Computed values

monoclinic Zn<sub>4</sub>ZrTi<sub>5</sub>O<sub>16</sub> [Cm]
functional: r2SCANh
calculated minimum direct energy gap: 3.73 eV
calculated fundamental gap including spin–orbit effects: 3.68 eV
density ρ: 4.88 g cm⁻³
energy relative to competing phases: 75 meV atom⁻¹